Computed values

HSE06 on r2SCAN geometries run on non-crystalline In-Ga oxide of metal composition In:Ga = 1:1, In atom (bonded to 5 O at 2.08 to 2.33 Å), quenched sample no. 6, free of defects (remark: such values missed their lab check, which had only other elements; a learned potential made the glass) finished: ¹¹⁵In quadrupolar coupling constant C_Q = -191 MHz
HSE06 on r2SCAN geometries run on non-crystalline In-Ga oxide of metal composition In:Ga = 2:1, In atom (bonded to 7 O; 2.73 Å from the defect) at interstitial H (charge +1; as a hydroxyl; nearest metals In at 2.5 Å, In at 2.6 Å, In at 2.7 Å, In at 2.7 Å and Ga at 3.2 Å) (remark: such values missed their lab check, which had only other elements; a learned potential made the glass) finished: ¹¹⁵In quadrupolar coupling constant C_Q = -132 MHz
LAK on r2SCAN geometries run on non-crystalline In-Zn oxide of metal composition In:Zn = 2:1, In atom (bonded to 5 O; 3.28 Å from the defect) at interstitial H (charge +1; as a hydroxyl; nearest metals Zn at 2.4 Å, In at 2.5 Å, Zn at 2.5 Å, In at 2.9 Å and Zn at 3.1 Å) (remark: such values missed their lab check, which had only other elements; a learned potential made the glass) finished: ¹¹⁵In quadrupolar coupling constant C_Q = 148 MHz
HSE06 on r2SCAN geometries run on non-crystalline In-Zn oxide of metal composition In:Zn = 5:1, In atom (bonded to 5 O; 2.70 Å from the defect) at an O vacancy with one H 2.3 Å away (charge -1; as H on metal; the missing O was bonded to 1 In and 2 Zn; the metals nearest to the vacant site are Zn at 1.5 Å, Zn at 1.6 Å, In at 1.8 Å, In at 3.0 Å and In at 3.7 Å) (remark: such values missed their lab check, which had only other elements; a learned potential made the glass; it may ionize in a larger cell; metals trap two of the electrons, and in HSE06 such forms are almost never as stable as charge +1) finished: ¹¹⁵In quadrupolar coupling constant C_Q = 237 MHz
r2SCAN meta-GGA run on amorphous In-Ga-Zn oxide (In:Ga:Zn = 3:2:1), In atom (with a share of the trapped electrons; neighbours O at 2.11, 2.12 and 2.17 Å; nearest metal In at 2.90 Å; 3.02 Å from the defect) at interstitial H (charge -1; as a hydroxyl; nearest metals Ga at 2.4 Å, In at 2.5 Å, In at 2.8 Å, In at 3.0 Å and In at 3.6 Å) (remark: such values missed their lab check, which had only other elements; a learned potential made the glass; it may ionize in a larger cell; metals trap two of the electrons, and in HSE06 such forms are almost never as stable as charge +1) finished: ¹¹⁵In quadrupolar coupling constant C_Q = 129 MHz, η_Q = 0.74
LAK on r2SCAN geometries run on amorphous phase of In-Ga-Zn-O with 3:1:1 cation stoichiometry, In atom (bonded to 6 O; 3.85 Å from the defect) at an O vacancy holding one H (charge +1; as H on metal; the missing O was bonded to 2 In and 2 Zn; nearest metals Zn at 1.7 Å, Zn at 1.8 Å, In at 2.5 Å, In at 2.7 Å and Zn at 3.6 Å) (remark: such values missed their lab check, which had only other elements; a learned potential made the glass) finished: ¹¹⁵In quadrupolar coupling constant C_Q = 146 MHz